Calculated properties

formula & system & method & remark & Franck–Condon level for +2 → +1 above the valence band top of 4H-SiC [eV] & relaxation energy after the vertical transition from charge +2 to +1 [eV] & Franck–Condon level for +1 → +2 above the valence band top of 4H-SiC [eV] & relaxation energy after the vertical transition from charge +1 to +2 [eV] & mass-weighted displacement ΔQ between charge states +2 and +1 [amu^½ Å] \\
\hline
a C vacancy near the interface of SiO2 on the polar faces of 4H-SiC & 5.8 Å into the 4H-SiC from interface 2, the C face, (000-1), of 4H-SiC against SiO2, at a site bonded to 4 Si & HSE06 & one site in one model; this method missed its lab check & 1.99 & 0.41 & 0.98 & 0.60 & 2.0 \\